Within DFT-r2SCAN, Sc14TiS18 [C2/m] is found to have an E_form of -2.2 eV/atom.

IrP₃ [Im3̄] (temperature: 300) was studied in Boltzmann equation in PET-MAD, on a structure that the potential relaxed and DFT didn't, where its average κ_L at 300 K (MLIP, BTE) equals 23.03 W/(m K), its maximum directional lattice thermal conductivity κ_lat at T = 300 K (BTE with MLIP force constants) equals 23.03 W/(m K), its smallest principal value of the MLIP-based BTE lattice thermal conductivity tensor at 300 K equals 23.03 W/(m K), its κ_ph anisotropy ratio (max/min, 300 K, MLFF + BTE) equals 1.00, its direction-averaged LTC in the isotopically pure limit at 300 K (MLP-based phonon BTE) equals 23.10 W/(m K) and its mean relative phonon linewidth at 300 K (BTE, machine-learning potential) equals 0.58 %.

Li₄PdGeTe [R3m] was studied in DFT-r2SCAN, where its computed band gap E_g equals 0.0 eV.

Pb₂Ce₂N₂Se₃ [R3̄m] was studied in DFT-HSE06, where its computed band gap E_g equals 1.1 eV.

The (0001) surface of Ti₂SiTe₂ [R3̄m] was studied in r2SCAN+rVV10, where its E_vac − E_F equals 5.1 eV.

Within DFT-r2SCAN, PtSn₃Se₂S₆ [P3̄m1] (carriers: electrons, per-atom: 0.05) is found to have a SC transition temperature (r2SCAN, electron-doped, 0.05 e⁻/atom) of 11.4 K, a superconducting critical temperature T_c at an electron doping of 0.05 per atom (anisotropic theory, r2SCAN) of 12.1 K, a λ (r2SCAN, electron doping of 0.05 e/atom) of 0.86 and a logarithmic average phonon frequency ω_log at a doping of 0.05 electrons per atom in r2SCAN of 18.4 meV.

ordered K₁.₅Na₀.₅MgSiO₄ [C2] was studied in r2SCAN+rVV10, where its volume equals 14 Å³ per atom.

Pt₂PI [P4̄m2] was studied in r2SCAN, with independent particles, where its film extinction coefficient at 193 nm equals 1.96 and its Re(ñ) of the film at 193 nm equals 1.76.